DFT results

At the r2SCAN, from the Fermi surface level, L12 MnNi3 [Pm-3m] shows a ⟨ω_p⟩ of 5.90 eV.